Calculations on the gas-phase reaction Ir(Me-amd)3 → Ir(Me-amd)2 + Me-amd (Me-amd: N,N'-dimethylacetamidinato) with a collision-limit estimate on PBE0-D3(BJ) (remark: not checked against measurements) yield a log10 of an upper bound on the high-pressure rate constant in s⁻¹ at 400 °C of -0.1. Calculations on ZrP (Fm-3m) with r2SCAN + Boltzmann transport (remark: this method missed its lab check) yield a resistivity due to electron-phonon scattering at 295 K of 27.7 μΩ-cm and a resistivity due to electron-phonon scattering at 373 K of 35.4 μΩ-cm. Calculations on SiHCl3 on TaSi2(10-12) with Si termination and an Cl precoverage of 7.9 per nm² (1.53 nm² cell) with RPBE//rev-vdW-DF2 (remark: the same calculation in rev-vdW-DF2 missed its lab check on clean surfaces; the surface itself rearranges; the layer rearranges into a lower form than its reference; may include a further rebuilding of the surface) yield a binding energy to the surface (negative if bound) of 0.20 eV. Calculations on V_N + H near the HfO2/GaN(0001) interface (1.5 Å into the GaN from interface 1, the Ga face, (0001), of GaN against HfO2) with r2SCAN (remark: one site in one model; the defect moves or rebonds away from this site; includes a wider rearrangement of the stack; its depth differs with its charge; not checked against measurements) yield an energy gained by moving H from an interstitial site 5.1 Å into GaN to the bound site, EF at the conduction-band edge of GaN of 0.45 eV.